First-principles data

Within PBEsol on r2SCAN geometries, V on Zr's site in amorphous Ru50Zr50 (mean over sites) (remark: not checked against measurements; a learned potential made the glass; only 1 site gave a value; sites were chosen for an easy hop of the host's atom) is found to have a binding energy to a neighboring Zr vacancy (positive = attractive) of -0.21 eV and an E_m into a neighbouring V_Zr of 0.45 eV.
substitutional Ag on the Zr site in amorphous Ru50Zr50 (averaged over sites) was studied in PBEsol on r2SCAN geometries (remark: not checked against measurements; a learned potential made the glass; only 1 site gave a value; sites were chosen for an easy hop of the host's atom), where its binding energy to a neighboring Zr vacancy (positive = attractive) equals -0.03 eV.
Within PBEsol on r2SCAN geometries, substitutional V on the Zr site in amorphous Cu50Zr50 (averaged over sites) (remark: not checked against measurements; a learned potential made the glass; only 1 site gave a value; sites were chosen for an easy hop of the host's atom) is found to have a binding energy to a neighboring Zr vacancy (positive = attractive) of -0.37 eV and an E_m into a neighbouring V_Zr of 0.69 eV.
Within PBEsol on r2SCAN geometries, Pt on Zr's site in amorphous Ni50Zr50 (mean over sites) (remark: not checked against measurements; a learned potential made the glass; only 1 site gave a value; sites were chosen for an easy hop of the host's atom) is found to have a binding energy to a neighboring Zr vacancy (positive = attractive) of -0.28 eV and an E_m into a neighbouring V_Zr of 0.67 eV.
substitutional B on the Zr site in amorphous Zr41Si11N48 (averaged over sites) was studied in RPBE on r2SCAN geometries (remark: not checked against measurements; a learned potential made the glass; some hops differ from the host atom's; some hops don't start from their lowest state; sites were chosen for an easy hop of the host's atom), where its binding energy to a neighboring Zr vacancy (positive = attractive) equals 0.10 eV and its ΔQ relative to Zr self-diffusion (ΔE_m − E_b, vacancy mechanism, E_b > 0 for attraction) equals -0.93 eV.
substitutional Hf on the Zr site in amorphous Ni50Zr50 (averaged over sites) was studied in RPBE on r2SCAN geometries (remark: not checked against measurements; a learned potential made the glass; only 2 sites gave a value; sites were chosen for an easy hop of the host's atom), where its binding energy to a neighboring Zr vacancy (positive = attractive) equals -0.04 eV and its E_m into a neighbouring V_Zr equals 0.21 eV.
Within DFT-r2SCAN, substitutional La on the Zr site in amorphous ZrB2 (averaged over sites) (remark: not checked against measurements; a learned potential made the glass; sites were chosen for an easy hop of the host's atom) is found to have a binding energy to a neighboring Zr vacancy (positive = attractive) of 0.55 eV, an E_m into a neighbouring V_Zr of 0.53 eV and a ΔQ relative to Zr self-diffusion (ΔE_m − E_b, vacancy mechanism, E_b > 0 for attraction) of -1.47 eV.